Simulation summary

Task: estimate the one-shot HSE06 on r2SCAN+rVV10 orbitals and geometries result for the 6-cation-layer rutile (P42/mnm) TiO2(100) slab in vacuum (bare) (remark: not checked against measurements; these methods wrongly put other TiO2 phases below rutile).
Answer: E − E_bulk(rutile, P42/mnm) 211.5 meV per cation